First-principles data

- Sc3RuGa2 in P4/mmm, no. 123: r2SCAN meta-GGA ħω_p (intraband, unscreened) 3.89 eV, lowest principal unscreened plasma frequency 3.83 eV, lowest bulk plasmon energy 14.08 eV, fraction of incident sunlight absorbed by an opaque specimen 45 %, visible transmittance T_vis at a film thickness of 10 nm 17 %, hyperbolic bandwidth 0.00 eV
- Tl3Mn2ScTe6 in C2/m, no. 12: r2SCAN+rVV10 formation energy -0.63 eV atom⁻¹
- Zr3Se2 in I4/mmm, no. 139: r2SCAN+rVV10 interband contribution to ε2 at 0.5 eV 14, interband contribution to ε2 at 0.75 eV 8.6, interband contribution to ε2 at 1 eV 17, interband contribution to ε2 at 1.25 eV 19, interband contribution to ε2 at 1.5 eV 16, interband contribution to ε2 at 2 eV 10
- NaPbBi in Cmc21, no. 36: r2SCAN+rVV10 spectral position of the reflectivity minimum 620 nm, reflectivity at the dip 53 %
- NaBiMoO4(SO4) in I-4, no. 82: HSE06 hybrid DFT computed energy band gap 4.54 eV
- Cu3Zn2Si in P63/mmc, no. 194: r2SCAN meta-GGA copper 3d occupation number per atom 9.8, normalized first moment of the occupied Cu 3d projected density of states about EF -4.01 eV, zinc 3d occupation number per atom 10, normalized first moment of the occupied Zn 3d projected density of states about EF -7.93 eV, silicon 3p occupation number per atom 3.8, normalized first moment of the occupied Si 3p projected density of states about EF -4.60 eV
- CaAu12In6 in R-3: r2SCAN meta-GGA formation energy -0.26 eV atom⁻¹
- Nb3CrMn8 in Cm, no. 8: r2SCAN meta-GGA log-log slope of magnetic moment versus volume 1.62, K 90.2 GPa
- Ac2NbVO6 in R-3, no. 148: r2SCAN+U net magnetic moment μ 0.20 Bohr magnetons per atom
- BaTe5 in Cmmm, no. 65: HSE06 hybrid DFT computed energy band gap 0.00 eV
- Cs2TlSn2Br7 in I4/mmm, no. 139: r2SCAN+rVV10 Vzz at the Sn nucleus -0.60 ×10²¹ V/m², EFG asymmetry (Sn) 0.00
- Ir11Zn6B5 in Pmm2, no. 25: r2SCAN meta-GGA density of states at the Fermi energy 0.25 per eV per atom
- YZrCu3 in Cmcm: r2SCAN meta-GGA local magnetic moment on Zr 0.13 μB
- Ca2FeIr2 in Immm: r2SCAN meta-GGA density of states at the Fermi energy 0.83 per eV per atom
- La2Au3Al4Si in P-4m2, no. 115: r2SCAN meta-GGA DOS at EF with SOC 0.37 per eV per atom
- CoPd2Pt in P4mm, no. 99: r2SCAN meta-GGA distance between the nearest cobalt and platinum atoms 2.61 Å, distance between the nearest cobalt and palladium atoms 2.62 Å, smallest palladium–palladium separation d_min 2.71 Å
- RbK2Ag3Bi2 in R-3m, no. 166: r2SCAN+rVV10 shifted to the HSE06 gap computed offset of the absorption onset above the band gap 0.04 eV, direct absorption edge (α = 10 μm⁻¹) 2.06 eV, optical absorption coefficient for vertical transitions at a wavelength of 589 nm 17 per μm, ideal solar conversion efficiency of a 0.5 micron thick PV cell without phonon-assisted absorption 30.5 %
- Cs2SbI5 in I4mm: r2SCAN+rVV10 splitting of the top two valence bands 0.21 eV
- Sc2Zn5Al in Amm2: r2SCAN meta-GGA 450 nm reflectance 55 %, 550 nm reflectance 58 %, 633 nm reflectance 63 %, 650 nm reflectance 63 %
- MnCm6Si2S14 in P3: r2SCAN meta-GGA largest sphere-integrated spin magnetic moment 6.71 μB
- YUSe4 in C2/m, no. 12: HSE06 hybrid DFT computed energy band gap 1.72 eV
- Ag5Zn6Al in Immm: r2SCAN meta-GGA free-carrier plasma frequency 7.89 eV, root-mean-square Fermi velocity 12.6 ×10⁵ m/s, ρλ 10.4 ×10⁻¹⁶ Ω m², min. plasma freq. 7.34 eV, Drude plasma energy (maximum over directions) 8.24 eV, resistivity–mean free path product along the best axis 9.76 ×10⁻¹⁶ Ω m²
- TlMgPuBr6 in P-31c, no. 163: r2SCAN+U formation energy -1.66 eV atom⁻¹
- NiMn2(PO4)3 in C2, no. 5: HSE06 hybrid DFT computed energy band gap 2.16 eV